DFT results

Calculations on Ni$_{5}$Co$_{3}$Ru$_{2}$ in P3m1, No. 156 with HSE06 yield a density of states within about 0.4 eV of the Fermi level of 0.550 states/eV per atom, a spin polarisation near the Fermi level of -39.49 % and a largest spin moment on one atom of 2.157 μB.
Calculations on the Al$_{Si}$ defect (site 1 of 4) in Si$_{2}$CGe in Pmc2$_{1}$, No. 26 (1-in-16 replacement) with PBEsol yield a density of states within about 0.4 eV of the Fermi level of 0.161 states/eV per atom.
Calculations on Mn$_{3}$Sr$_{2}$As$_{2}$O$_{2}$ in I4/mmm, No. 139 with PBEsol yield a volume of 15.6 Å³/atom.
With r2SCAN, we obtain for Cu$_{2}$CdO$_{3}$ in P2/m, No. 10 a lattice constant a of 3.879 Å, a lattice constant b of 3.167 Å, a lattice constant c of 6.019 Å, a density of 6.821 g/cm³, a mean distance to the nearest neighbour of 1.995 Å and a mean distance from Cd to its 8 nearest neighbours of 2.485 Å.
Calculations on an AuPtRhTi(100) slab in I$\bar{4}$m2, No. 119 (7.9 Å slab) with HSE06 yield a work function of 4.57 eV.
Calculations on the V$_{Ti}^{×}$ defect (next to 6 C) in Ti$_{4}$C$_{3}$N in Pm$\bar{3}$m, No. 221 (periodic cell with 32 atoms) with AM05 yield a density of states within about 0.4 eV of the Fermi level of 0.282 states/eV per atom.
With PBEsol, we obtain for a Sn$_{3}$AsTe$_{2}$(001) slab in C2/m, No. 12 (19.7 Å slab) a surface energy of 0.28 J/m2.
Calculations on the Ta$_{Nb}$ defect (site 1 of 2) in AlZnNb$_{4}$C$_{2}$ in P$\bar{6}$m2, No. 187 (1-in-16 replacement) with SevenNet-0 (machine-learned potential) yield a substitution energy of -0.07 eV.
Calculations on the (100) surface of IrCo2Pt in P4/nmm (3.7 Å film) with HSE06 (remark: doubtful: it includes the strain energy of another functional's geometry) yield a surface energy of 1.95 J/m2.
Calculations on the Y$_{Ba}$ defect in PdBaTe in P6$_{3}$/mmc, No. 194 (1-in-8 replacement) with HSE06 yield a theoretical widest gap near the Fermi level of 0.348 eV and a theoretical gap between filled and empty levels of 0.000 eV.
With HISS, we obtain for a Rh$_{5}$Ge$_{2}$Si(100) slab in Pbam, No. 55 (10.7 Å slab) a density of states within about 0.2 eV of the Fermi level of 0.397 states/eV per atom.
With PBEsol, we obtain for the Bi$_{Mg}$ defect (site 3 of 3) in Cd$_{3}$Mg$_{3}$S$_{5}$Se in Pm, No. 6 (1-in-6 replacement) (remark: doubtful: the moment doesn't fit the electron count, so bands are partly filled on this k-mesh) a net spin moment of the cell of 0.778 μB and a largest spin moment on one atom of 0.194 μB.
With PBEsol, we obtain for the O$_{i}^{×}$ defect in ordered BaMg$_{1.5}$Zn$_{0.5}$ in R$\bar{3}$m, No. 166 (24-atom host supercell, chemical potentials taken from the elemental phases) a defect formation energy of -4.55 eV.
With HSE12s, we obtain for a Cu$_{2}$CaGeSe$_{4}$(100) slab in I$\bar{4}$2m, No. 121 (12.2 Å slab) a theoretical band gap of 2.01 eV.
Calculations on a RuTi$_{2}$B$_{2}$(100) slab in P4/mbm, No. 127 (11.6 Å slab) with LDA (remark: doubtful: it includes the strain energy of another functional's geometry) yield a surface energy of 3.98 J/m2.
Calculations on a ZnYMg(10$\bar{1}$0) slab in P$\bar{6}$2m, No. 189 (6.4 Å slab) with vdW-DF-cx yield a work function of 2.43 eV.